## BaPd₃Zn₂ in No. 191
phonons alone in PBEsol, at 300 K results
electron mean free path at 300 K: 17.4 nm

## half-Heusler MgNiSb in F-43m
phonons alone in PBEsol, at 300 K results
electron mean free path at 300 K: 13.6 nm